* F dopant at the O site of amorphous In-Zn-O with cation ratio In:Zn = 5:1, mean over 5 sites with 3 In around the defect's anion, Fermi level at the conduction band minimum, against ½F2 and ½O2: HSE06 hybrid DFT (remark: a learned potential made the glass; not checked against measurements; some sites trap no further electrons) formation energy of the defect in the +1 charge state -1.58 eV
* Mo2C (Pbcn), bound F–vacancy pair, with the vacancy on the C site,: r²SCAN+rVV10 on rescaled r²SCAN geometries (remark: not checked against measurements) common logarithm of the vacancy content per matrix atom that puts half of the F in F–vacancy complexes at 100 °C -9.4, common logarithm of the vacancy content per matrix atom that puts half of the F in F–vacancy complexes at 400 °C -5.1, common logarithm of the vacancy content per matrix atom that puts half of the F in F–vacancy complexes at 800 °C -3.1